- Ba3Mn2WO9 (P-3m1, #164), neutral point defect Li(i), 30-atom supercell, referenced to the pure elements: PBEsol formation energy 0.66 eV
- Nb2Ru3In (P4/mmm, #123), neutral point defect Va(In), 24-atom supercell, referenced to the pure elements: BEEF-vdW (remark: doubtful: it includes the strain energy of another functional's geometry) formation energy 1.21 eV
- BaMnIrAs2 (I-4m2, #119), neutral point defect Va(Mn), 25-atom supercell, referenced to the pure elements: r2SCAN (remark: not the ground state) formation energy 0.92 eV
- MgY4Ga3 (P4/mmm), neutral Ga vacancy (site 2 of 3), 32-atom cell, from the pure elements: r²SCAN+D3(BJ) formation energy 2.74 eV
- WB2 (R-3m), neutral B vacancy, 36-atom cell, B-rich: r2SCAN formation energy 3.73 eV
- Ta4WMo3 (Pmmm, #47), neutral point defect Va(Mo) (site 1 of 2), 32-atom supercell, referenced to the pure elements: PET-MAD-S 1.6 (machine-learned potential) formation energy 2.84 eV
- Ca2RhAl3 (R-3m), neutral Rh-on-Al antisite, 24-atom cell, from the pure elements: r²SCAN+SOC formation energy -0.56 eV
- Co4Ni3Ag (P2/m, #10), neutral point defect Ag(Co) (next to 4 Ag, 6 Co and 2 Ni), 32-atom supercell, referenced to the pure elements: r²SCAN+rVV10 formation energy 0.86 eV